Computed values

Q: What does mBEEF give for V(Sc)^× in Sc2NO in R-3m, #166 (28-site supercell)?
A: The density of electronic states g(E) within roughly 0.4 eV on either side of the Fermi level is 0.234 states/eV per atom.